Computed values

MnHf(AsO4)2 (I-4m2), at 600 K by r2SCAN+U -> lattice thermal conductivity 3.6 W/(m K), isotopically pure lattice thermal conductivity 3.6 W/(m K), lattice thermal conductivity in 100 nm grains 3.0 W/(m K), lattice thermal diffusivity 1.1 mm²/s, isochoric heat capacity 3.21 MJ/(m³ K), heat capacity weighted anharmonic linewidth percent of frequency 3.7
Ba2AgAlS4 (P21/c), calculated at 300 K by r2SCAN+rVV10 -> lattice thermal conductivity 0.81 W/(m K), isotopically pure lattice thermal conductivity 0.81 W/(m K), lattice thermal conductivity in 100 nm grains 0.67 W/(m K), lattice thermal diffusivity 0.54 mm²/s, isochoric heat capacity 1.50 MJ/(m³ K), heat capacity weighted anharmonic linewidth percent of frequency 5.3
Cu3B7O13Br (F-43c), calculated at 300 K by DFT (r2SCAN) -> lattice thermal conductivity 2.2 W/(m K), isotopically pure lattice thermal conductivity 2.2 W/(m K), lattice thermal conductivity in 100 nm grains 2.1 W/(m K), lattice thermal diffusivity 0.86 mm²/s, isochoric heat capacity 2.55 MJ/(m³ K), heat capacity weighted anharmonic linewidth percent of frequency 7.8
ZrSeS (P21/m), calculated at 300 K by r2SCAN+rVV10 -> lattice thermal conductivity 8.1 W/(m K), isotopically pure lattice thermal conductivity 8.2 W/(m K), lattice thermal conductivity in 100 nm grains 4.6 W/(m K), lattice thermal diffusivity 5.1 mm²/s, isochoric heat capacity 1.57 MJ/(m³ K), heat capacity weighted anharmonic linewidth percent of frequency 3.6
CdS (R3m), calculated at 300 K by r2SCAN+rVV10 -> lattice thermal conductivity (a) 9.3 W/(m K), lattice thermal conductivity (b) 9.3 W/(m K), lattice thermal conductivity (c) 9.8 W/(m K) [expt.: CdS (greenockite, P63mc): thermal conductivity = 14 W/(m K) (in the basal plane); CdS (phase not stated): thermal conductivity = 0.2 W/(cm K) (along c, 300 K, lattice part)]
johachidolite (CaAlB3O7), calculated at 300 K by DFT (r2SCAN) -> lattice thermal conductivity (a) 9.2 W/(m K), lattice thermal conductivity (b) 11 W/(m K), lattice thermal conductivity (c) 10 W/(m K)
SrYAgTe2Se (Cmcm), at 300 K by r2SCAN+rVV10 -> lattice thermal conductivity (a) 1.9 W/(m K), lattice thermal conductivity (b) 1.2 W/(m K), lattice thermal conductivity (c) 1.4 W/(m K)
Mg3V2O8 (R-3m), calculated at 300 K by DFT (r2SCAN) -> lattice thermal conductivity 9.2 W/(m K), isotopically pure lattice thermal conductivity 9.3 W/(m K), lattice thermal conductivity in 100 nm grains 6.3 W/(m K), lattice thermal diffusivity 3.4 mm²/s, isochoric heat capacity 2.71 MJ/(m³ K), heat capacity weighted anharmonic linewidth percent of frequency 1.5
AgGa5Se8 (P-42m), calculated at 600 K by r2SCAN+rVV10 -> lattice thermal conductivity (a) 1.8 W/(m K), lattice thermal conductivity (b) 1.8 W/(m K), lattice thermal conductivity (c) 0.52 W/(m K)
ZnCoGeO4 (P4122), calculated at 600 K by r2SCAN+U -> lattice thermal conductivity (a) 7.5 W/(m K), lattice thermal conductivity (b) 7.5 W/(m K), lattice thermal conductivity (c) 7.9 W/(m K)
wurtzite AlSb, calculated at 300 K by r2SCAN+rVV10 -> lattice thermal conductivity 45 W/(m K), isotopically pure lattice thermal conductivity 47 W/(m K), lattice thermal conductivity in 100 nm grains 15 W/(m K), lattice thermal diffusivity 35 mm²/s, isochoric heat capacity 1.29 MJ/(m³ K), heat capacity weighted anharmonic linewidth percent of frequency 0.20 [expt.: AlSb (cubic, F-43m): thermal conductivity = 0.57 W/(cm K) (300 K)]
Ca2ScTaO6 (P21/m), calculated at 300 K by DFT (r2SCAN) -> lattice thermal conductivity (a) 3.9 W/(m K), lattice thermal conductivity (b) 4.9 W/(m K), lattice thermal conductivity (c) 3.7 W/(m K)
CaAsP2 (P-1), calculated at 600 K by DFT (r2SCAN) -> lattice thermal conductivity (a) 2.4 W/(m K), lattice thermal conductivity (b) 1.5 W/(m K), lattice thermal conductivity (c) 2.2 W/(m K)
Ba5CaTe6 (C2/m), at 600 K by r2SCAN+rVV10 -> lattice thermal conductivity (a) 1.8 W/(m K), lattice thermal conductivity (b) 1.7 W/(m K), lattice thermal conductivity (c) 1.8 W/(m K)
Ca2PdF6 (Cmce), at 300 K by DFT (r2SCAN) -> lattice thermal conductivity 4.0 W/(m K), isotopically pure lattice thermal conductivity 4.0 W/(m K), lattice thermal conductivity in 100 nm grains 3.1 W/(m K), lattice thermal diffusivity 1.5 mm²/s, isochoric heat capacity 2.66 MJ/(m³ K), heat capacity weighted anharmonic linewidth percent of frequency 2.9
B6P (R-3m), calculated at 600 K by DFT (r2SCAN) -> lattice thermal conductivity (a) 71 W/(m K), lattice thermal conductivity (b) 71 W/(m K), lattice thermal conductivity (c) 65 W/(m K)